TlTaF6 (space group R-3)
functional: r2SCAN
K0: 20 GPa

Al2 S4 Sn1 (space group I4, #79)
functional: r2SCAN+rVV10
K0: 32 GPa

Au1 Ru1 Ta2 (space group P4/nmm, #129)
functional: r2SCAN
K0: 215 GPa

Co13 Ir2 (space group P1̄, #2)
functional: r2SCAN
K0: 215 GPa

Fe1 Ni2 V5 (space group P4̄m2, #115)
functional: r2SCAN
K0: 191 GPa

As2 S6 Ta9 (space group P6̄2m, #189)
functional: r2SCAN
K0: 117 GPa

Al1 Br6 La1 (space group Pnna, #52)
functional: r2SCAN
K0: 7 GPa

cesium hexafluoroniobate(V) (space group R3̄, #148)
functional: r2SCAN
K0: 14 GPa

vanadyl arsenate (space group Cc, #9)
functional: r2SCAN+rVV10
K0: 61 GPa

CuNi4Co4Ga3O16 (space group P-4m2)
functional: r2SCAN
K0: 221 GPa

Co2VGa (space group Fm-3m)
functional: r2SCAN
K0: 212 GPa

Ba1 Nd5 Te8 (space group I4̄, #82)
functional: r2SCAN+rVV10
K0: 53 GPa

N11 Si9 (space group P6/m, #175)
functional: r2SCAN
K0: 189 GPa

As2 Ir4 K1 Zn2 (space group P4/mmm, #123)
functional: r2SCAN
K0: 76 GPa

Tl4ZrO4 (space group P-1)
functional: r2SCAN
K0: 24 GPa

As1 Nb7 Ni1 O32 V7 (space group P1, #1)
functional: r2SCAN+U
K0: 212 GPa

Ag35 La1 (space group P6̄m2, #187)
functional: LDA
K0: 130 GPa

LiZn3InS5 (space group P1)
functional: r2SCAN+rVV10
K0: 63 GPa

double perovskite Sm₂NiMnO₆
functional: r2SCAN+U
K0: 186 GPa

Ag12 Ga1 Pd12 Sr12 Zn8 (space group Pm3̄m, #221)
functional: r2SCAN
K0: 64 GPa

La1 Pd3 Si1 (space group P4mm, #99)
functional: PBEsol
K0: 131 GPa

F4 Na1 Tl1 (space group P6₃mc, #186)
functional: r2SCAN
K0: 54 GPa

Bi3 O6 Y1 (space group R3̄, #148)
functional: r2SCAN
K0: 54 GPa

C3 Li1 O2 Ta2 Zr2 (space group P3m1, #156)
functional: r2SCAN
K0: 193 GPa